According to r2SCAN+U+rVV10, FePb₈Si₆O₂₁ [C2/c] has an E_f of -2.19 eV per atom.
According to r2SCAN+rVV10, ZrBaSe₃ [P1̄] has an E_f of -1.89 eV per atom.
According to GGA-PBE, TiAl3-type Ga₃Nb has an E_f of -0.30 eV per atom.
According to r²SCAN, Ir₆Mn₆Nb [Cmcm] has an E_f of -0.43 eV per atom.
At the r²SCAN level, ZrTaN3 [Cmcm] shows an E_f of -1.52 eV per atom.
At the GGA-PBEsol level, AcKTe₂ [R3̄m] shows an E_f of -1.45 eV per atom.
According to r²SCAN, Pt₃Re [R3̄m] has an E_f of -0.09 eV per atom.
At the r2SCAN+rVV10 level, BaMgBiI [P-3m1] shows an E_f of -1.23 eV per atom.
At the r²SCAN level, AcAlCaO₄ [I4mm] shows an E_f of -3.43 eV per atom.
At the r2SCAN+U+rVV10 level, SnMn₂Br₆ [Pnnm] shows an E_f of -1.06 eV per atom.
According to r²SCAN, NaBi2FeS5 [Cccm] has an E_f of -0.57 eV per atom.
At the r²SCAN level, Ga₂Ir₂Ba [I4/mmm] (spin polarisation off) shows an E_f of -0.58 eV per atom.
At the r²SCAN level, AuNa₃Te [P4/nmm] shows an E_f of -0.75 eV per atom.
At the r²SCAN level, MgFeCrO4 [P4122] shows an E_f of -2.37 eV per atom.
At the r2SCAN+rVV10 level, Rb₂TeSe₄ [C2/m] shows an E_f of -0.75 eV per atom.
At the r²SCAN level, GaOsMnMo [I4̄m2] shows an E_f of -0.04 eV per atom.
At the PBE+U level, UMnO₄ [Cmmm] shows an E_f of -3.03 eV per atom.
According to r²SCAN, Ba2FeBe3As4 [P4/nmm] has an E_f of -0.75 eV per atom.
At the r2SCAN+U level, NpMnF₆ [Fm3̄m] shows an E_f of -3.59 eV per atom.
According to r2SCAN+rVV10, ordered Ba₀.₅Sr₀.₅I₂ [Pm] has an E_f of -2.01 eV per atom.
According to GGA-PBE, LiNbO3-type ScFeO₃ has an E_f of -2.36 eV per atom.
At the r2SCAN+D4 level, C₃H₂N₂Cl₁₂ [P1] shows an E_f of -0.20 eV per atom.
At the r2SCANh level, AuPbO₂Br [Cmcm] shows an E_f of -0.64 eV per atom.
At the r2SCAN+U level, MnY₂SbO₇ [Imma] shows an E_f of -2.88 eV per atom.
According to r²SCAN, Be₄CoTi [Cmmm] (spin polarisation off) has an E_f of -0.20 eV per atom.
According to r2SCAN+rVV10, RuAlSr₂O₆ [Fm3̄m] has an E_f of -2.69 eV per atom.
According to r²SCAN, SnTaCs₃As₄ [Cmc2₁] has an E_f of -0.55 eV per atom.
At the r²SCAN level, TlMgC₂O₆ [R3̄] shows an E_f of -1.66 eV per atom.
At the r²SCAN level, ZnLi₂O₂ [Pm] shows an E_f of -1.76 eV per atom.
At the r2SCANh level, MgGeAs₂ [I4̄2d] shows an E_f of -0.37 eV per atom.
According to r2SCAN+rVV10, MgLiAs [P4/nmm] has an E_f of -0.86 eV per atom.
At the r2SCAN+rVV10 level, Sn₂AcBr₇ [Cc] shows an E_f of -1.42 eV per atom.